Calculations on PmNpO4 (space group P4/mbm) with r²SCAN yield a μ_Np (excl. 4f moments) of 1.82 μB and a μ_O (excl. 4f moments) of -0.05 μB.